| Compound | Symmetry | Case | Method | Result |
|---|---|---|---|---|
| Sc6CdB2Sb | P4/mmm | - | PBEsol | electronic DOS in a window of about ±0.2 eV centered on the Fermi energy 0.749 states/eV per atom |
| SnSiO4 | Fmmm | - | HSE06@PBE | calculated smallest valence-to-conduction band gap at the same k-point 4.274 eV |
| MnFe2 | P-3m1 | - | PBE | electronic DOS in a window of about ±0.2 eV centered on the Fermi energy 1.724 states/eV per atom; Fermi velocity averaged over the Fermi surface 2.810 10⁵ m/s |
| Pb2BiTaO6 | Pmm2 | at 6 GPa | rev-vdW-DF2 | distance from Bi to its farthest first-shell neighbor 2.315 angstrom; volume change -8.800 % |
| CuAlTi2O6 | R3 | - | PET-MAD-S 1.6 (machine-learned potential) | volume 9.8 Å³ per atom |
| La2PtAu | Amm2 | - | PBEsol | a-axis lattice constant 4.600 angstrom; unit-cell parameter b 3.945 angstrom; length of lattice vector c 11.20 angstrom; mass per unit volume 10.95 g/cm3; average nearest-neighbor distance 3.045 angstrom; shortest Pt nearest-neighbour distance 3.033 angstrom |
| TiPt2NiSi4 | Pm | under biaxial strain of +1% in the (010) plane | PBE | electronic DOS in a window of about ±0.2 eV centered on the Fermi energy 0.589 states/eV per atom; energy relative to the unstrained structure 1.709 meV per atom; mean in-plane stress (negative in compression) 1.714 GPa |
| 2H-copper gallium oxide | P6_3/mmc | under biaxial strain of -1% in the (0001) plane | PBE | static dielectric constant κ 10.5 |